ordered Cd$_{0.5}$Hg$_{0.5}$S in R3m, rhombohedral, +1.2% biaxial strain in the (0001) plane by Stillinger-Weber (force field) -> E$_{strained}$ − E$_{unstrained}$ 2.817 meV atom⁻¹, half-trace of the in-plane stress tensor (compression negative) 1.475 GPa
Ba$_2$TiRuO$_6$ in Fm$\bar{3}$m, cubic by SevenNet-l3i5 (machine-learned potential) -> formation enthalpy -2.42 eV atom⁻¹
TiPt in Pm$\bar{3}$m, cubic, on the lattice of HfPt by WC -> N(E) within ~0.2 eV of E$_F$ 1.579 states/eV per atom, average band velocity magnitude at E$_F$ 3.513 10⁵ m/s
W$_3$GeSi$_5$ in Cm, monoclinic by optB88-vdW (remark: doubtful) -> N(E) within ~0.2 eV of E$_F$ 0.112 states/eV per atom
antifluorite Li2S in Fm-3m by HSE06@PBE -> computed energy gap 4.32 eV
ordered AlP$_{0.5}$As$_{0.5}$ in R3m, rhombohedral, +0.75% biaxial strain in the (0001) plane by r2SCAN+D4 -> computed direct gap E$_g$,dir 2.536 eV
In$_6$TeSe$_2$S$_3$ in Cm, monoclinic, -2.4% uniaxial strain along [100] by PBE+D3(BJ) -> computed direct gap E$_g$,dir 0.534 eV
Mn$_5$FeGe$_2$ in Amm2, orthorhombic by r2SCAN+rVV10 -> magnetic moment 2.55 μ_B/atom
WSiO$_4$ in P$\bar{4}$2$_1$m, tetragonal by PBE -> ρ 7.977 g/cm^3, ⟨d$_{NN}$⟩ 1.817 Å, lattice parameter a 4.343 Å, unit-cell edge length c 6.090 Å, mean W-site bond distance (CN = 6) 2.032 Å
TiW in P2$_1$/m, monoclinic by PET-MAD-S 1.6 (machine-learned potential) (remark: without LO-TO splitting) -> highest optical phonon frequency at Γ 251 cm⁻¹
GeSi3O8 in C2, +1% biaxial strain in the (001) plane by PBE -> effective mass of electrons 0.62 m_0
KFeCl4 in P21/c, no spin by r2SCAN (remark: doubtful: the gap is so narrow that the bands may be crossed or inverted) -> computed energy gap 0.05 eV